First-principles data

free-standing Hf$_{0.5}$Zr$_{0.5}$O$_{2}$ slab (parent phase: monoclinic P21/c, orientation: (001), cation layers: 6), Hf and Zr in alternate planes, 2×1 cell, bare, doped with 1 N for O and 1 F for O per 53 Å² cell, dopants in the second cation layer at the face with the lower vacuum level before doping by PBEsol on r²SCAN+rVV10 geometries (remark: not checked against measurements) → solution energy (taking up HF and NH3 and giving off H2O) 1.704 eV per N, change on doping in the vacuum-level step (face with the higher vacuum level before doping minus face with the lower vacuum level before doping) 0.36 eV
amorphous Ga-Zn-O with Ga:Zn = 2:1, O atom (neighbours Ga at 1.81 Å (which has 4 O), Ga at 1.92 Å (4 O), Zn at 2.05 Å (3 O); 2.45 Å from the defect) at interstitial H (charge -1; as H on metal; nearest metals Zn at 1.6 Å, Ga at 1.9 Å, Ga at 2.9 Å, Ga at 2.9 Å and Ga at 3.0 Å) by r2SCAN meta-GGA (remark: such values missed their lab check; a learned potential made the glass; usually not the lowest form at this charge) → quadrupole coupling C_Q of ¹⁷O -4.04 MHz, field-gradient asymmetry η 0.82
2H-tungsten diselenide (No. 194), complex of a N dopant on a Se site and a missing Se atom, 2H polytype, at the measured lattice, charge -1, C1 symmetry, local vibrational mode: the highest of 4 by GGA-PBEsol (remark: the ground state's spin is unsure) → harmonic wavenumber 598 cm-1
bare Ta(110), ordered monolayer of the carboxylic acid C19H38O2 (R-COOH → RCOO* + ½ H2, R = octadecyl) by r²SCAN+rVV10 on rev-vdW-DF2 geometries (remark: not checked against measurements; a small difference, which magnifies errors; at one density or more, a carboxylate has bent over, and binds through its carbon too) → reaction energy per added molecule (on going from 3.72 to 4.35 per nm², negative if favourable) -3.4 eV, reaction energy per added molecule (on going from 4.35 to 5.21 per nm², negative if favourable) -4.3 eV
aqueous conversion of [Fe(C2H4NO2)3] (distorted octahedral, sextet, ligand bound by 3 amine N and 3 carboxyl O) to [Fe(C2H4NO2)3] (octahedral, doublet, ligand bound by 3 amine N and 3 carboxyl O), ligand, in any protonation state: glycinate by ωB97M-V/SMD//B3LYP-D4 with no outer waters (remark: not checked against measurements) → standard Gibbs energy change at 25 °C 19.8 kJ/mol
reaction Ru(tmm)(CO)3* → Ru(CO)3* + tmm* on Ru(0001) precovered with 7.5 CO per nm², 1.59 nm² cell, tmm: trimethylenemethane by harmonic transition-state theory on RPBE//rev-vdW-DF2 (remark: a lower path may have been missed; only an estimate, as no saddle converged; may be too fast, as any rise to the separated fragments isn't counted; the reactant is unbound in this method, so this means little) → log10 of the forward rate constant in s⁻¹ (200 °C) -0.7, log10 of the forward rate constant in s⁻¹ (300 °C) 1.7, log10 of the forward rate constant in s⁻¹ (400 °C) 3.4
reaction Hf(cyclo[CCHCHCHCH])(N(CH3)2)3* → Hf(N(CH3)2)3* + cyclo[CCHCHCHCH]* on Si-terminated HfSi(210) (axes b < c < a) by harmonic transition-state theory on r²SCAN+rVV10//rev-vdW-DF2 (remark: the same calculation in rev-vdW-DF2 missed its lab check on barriers; an adsorbate's ring lies on the surface, and has nearly left its metal) → log10 of the forward rate constant in s⁻¹ (200 °C) 1.6, log10 of the forward rate constant in s⁻¹ (300 °C) 3.4, log10 of the forward rate constant in s⁻¹ (400 °C) 4.6
4H-silicon carbide, complex of a Sc dopant on a Si site and an O interstitial, 4H polytype, charge -3, Cs symmetry, atom: the defect's O, with 3 Si and 1 Sc as neighbours by RPBE at r²SCAN's lattice → single-atom (Einstein) wavenumber (stiffest axis, with all other atoms held) 651 cm-1